Q: What does optB88-vdW//rev-vdW-DF2 give for the reaction Ru(MeCp)2(g) + 17/2 CH3OH(g) → Ru(s) + 17/2 CO(g) + 12 CH4(g) (remark: this method missed its lab check, putting depositions too far uphill)?
A: The ZPE-uncorrected reaction energy (electronic energies only) is -0.29 eV, the reaction free energy at 200 °C with each gas at 1 bar is -8.83 eV, the reaction free energy at 300 °C with each gas at 1 bar is -10.35 eV and the reaction free energy at 400 °C with each gas at 1 bar is -11.86 eV.